First-principles data

* tetragonal lithium manganese arsenide (LiMnAs) (P4/nmm), (100) in-plane biaxial strain of -1%: PBEsol lattice constant c 5.978 Å, density 4.611 g/cm³, mean distance to the nearest neighbour 2.497 Å, shortest distance from Mn to its first shell of neighbours 2.456 Å, longest distance from Mn to its first shell of neighbours 2.465 Å, strain normal to the (100) plane 0.526 %; vs lab value: unstrained LiMnAs (LiMnP type, P4/nmm): density = 4.02 g/cm³ (measured density); unstrained LiMnAs (P4/nmm): a = 4.263, c = 6.179 Å (neutron powder diffraction)